Formula  Symmetry  Functional  Result
hexagonal LiO  P63/mmc  HSE06+BSE  binding energy of the lowest direct exciton 2.556 eV; energy of the lowest bright exciton 3.626 eV
La₂ScAg  P4mm  HSE06  density of states within about 0.2 eV of the Fermi level 1.084 states/eV per atom; mean Fermi velocity 3.105 10⁵ m/s; shear modulus (Hill average) 17.57 GPa; Young's modulus (Hill average) 45.47 GPa; elastic constant C11 62.61 GPa; elastic constant C12 23.32 GPa